Calculated properties

LaPdSi (P-6m2) | DFT-r2SCAN | volume 22.5 Å^3/atom
TiTaHfAl5 intermetallic (P4/mmm) | DFT-r2SCAN | electronic DOS in a window of about ±0.2 eV centered on the Fermi energy 0.385 states/eV per atom